{"compound": "defect chalcopyrite ZnGa2Se4", "system": "+3% biaxial strain in the (001) plane", "method": "PBE", "effective mass of electrons [mₑ]": 0.13}
{"compound": "LiOH", "space_group": "P4/nmm", "system": "+2% biaxial strain in the (001) plane, other dimensions held", "method": "r²SCAN", "effective mass of electrons [mₑ]": 0.65}
{"compound": "ScInGa2O6", "space_group": "R3", "system": "+0.8% biaxial strain in the (0001) plane", "method": "PBEsol", "effective mass of electrons [mₑ]": 0.28}
{"compound": "Ga5AlN2P4", "space_group": "Cm", "method": "PBE+D4", "effective mass of electrons [mₑ]": 0.12}
{"compound": "Pb2HfTiO6", "space_group": "P4mm", "method": "PBEsol", "remark": "doubtful", "effective mass of electrons [mₑ]": 0.94}
{"compound": "Mg2GeSiO6", "space_group": "Cc", "system": "+3.6% uniaxial strain along [010]", "method": "TPSS", "effective mass of electrons [mₑ]": 0.44}
{"compound": "ordered Cd0.5Zn0.5Te", "space_group": "P3m1", "system": "+1% biaxial strain in the (0001) plane", "method": "BLYP", "effective mass of electrons [mₑ]": 0.04}
{"compound": "Ga2Al2P3As", "space_group": "Pm", "system": "+2.4% biaxial strain in the (100) plane", "method": "PBEsol", "effective mass of electrons [mₑ]": 0.11}
{"compound": "KLiTa2O6", "space_group": "C2", "method": "LDA", "remark": "doubtful", "effective mass of electrons [mₑ]": 2.11}
{"compound": "BaPbSn2O6", "space_group": "P4/mmm", "method": "PBE", "effective mass of electrons [mₑ]": 0.21}
{"compound": "ordered Na2S0.5Se0.5", "space_group": "P4/mmm", "system": "+1% biaxial strain in the (001) plane", "method": "r²SCAN+D3(BJ)", "effective mass of electrons [mₑ]": 0.29}
{"compound": "Ca2ScTaO6", "space_group": "I4/m", "method": "r²SCAN", "remark": "doubtful", "effective mass of electrons [mₑ]": 0.90}
{"compound": "Cd2SnGeO6", "space_group": "R3", "method": "PBEsol+D3", "effective mass of electrons [mₑ]": 0.18}
{"compound": "θ-Al2O3", "system": "-1.5% biaxial strain in the (001) plane", "method": "r²SCAN", "effective mass of electrons [mₑ]": 0.40}
{"compound": "Li3SbS4", "space_group": "I-43m", "method": "AM05", "effective mass of electrons [mₑ]": 1.04}
{"compound": "B4N3P", "space_group": "Pmm2", "method": "PBE+D3(BJ)", "effective mass of electrons [mₑ]": 0.59}
{"compound": "Ba2SrHfTi2O9", "space_group": "Cmmm", "method": "PBE+rVV10L", "effective mass of electrons [mₑ]": 0.69}
{"compound": "YSc2AlN4", "space_group": "I-4m2", "method": "PBE", "effective mass of electrons [mₑ]": 0.25}
{"compound": "SnGeO2", "space_group": "P4/nmm", "method": "LAK", "effective mass of electrons [mₑ]": 0.29}
{"compound": "AlBP2", "space_group": "P3m1", "system": "+1% biaxial strain in the (0001) plane", "method": "r²SCAN", "effective mass of electrons [mₑ]": 0.40}
{"compound": "NaMnO2", "space_group": "P-1", "system": "at 4.5 GPa", "method": "AM05", "effective mass of electrons [mₑ]": 1.30}
{"compound": "alpha-Ga4GeO8", "space_group": "C2/m", "system": "+2.25% shear strain between [010] and [001]", "method": "LDA", "effective mass of electrons [mₑ]": 0.26}
{"compound": "InGa2AlAs4", "space_group": "Cm", "system": "-0.75% uniaxial strain along [001]", "method": "LDA", "effective mass of electrons [mₑ]": 0.04}
{"compound": "Mg4CuGaO6", "space_group": "P2/m", "system": "at 4 GPa", "method": "PBEsol", "effective mass of electrons [mₑ]": 0.56}
{"compound": "SnGeSi2O8", "space_group": "P1", "system": "-0.75% uniaxial strain along [001]", "method": "PBEsol", "effective mass of electrons [mₑ]": 1.00}
{"compound": "CsCl-type CsAu", "space_group": "Pm-3m", "system": "at 4 GPa", "method": "LDA", "effective mass of electrons [mₑ]": 0.18}
{"compound": "Ba3HfSn2O9", "space_group": "P4/mmm", "method": "LDA", "effective mass of electrons [mₑ]": 0.23}
{"compound": "Cd7Se2Te5", "space_group": "R3m", "method": "PBE", "remark": "doubtful: the gap is so narrow that the bands may be inverted", "effective mass of electrons [mₑ]": 0.04}
{"compound": "CaBi2SnO6", "space_group": "R-3", "method": "SCAN", "effective mass of electrons [mₑ]": 0.56}
{"compound": "ordered Sn0.75Ge0.25S", "space_group": "Cm", "method": "r²SCAN", "effective mass of electrons [mₑ]": 0.27}
{"compound": "tetragonal ZrO2", "system": "+1% uniaxial strain along [001], other dimensions held", "method": "PBEsol", "effective mass of electrons [mₑ]": 0.78}
{"compound": "ZrSSe", "system": "sheet", "method": "optB88-vdW", "effective mass of electrons [mₑ]": 0.43}